Compound & Symmetry & Case & Method & Remark & Ionization potential [eV] \\
\hline
MoWS$_2$Se$_2$ & Pm, #6 & freestanding sheet, 3 ML & r²SCAN & doubtful & 5.93 \\
Sb$_2$SeTe$_2$ & R3m, #160 & freestanding sheet, 2 ML & PBE+D3(BJ) & doubtful & 4.44 \\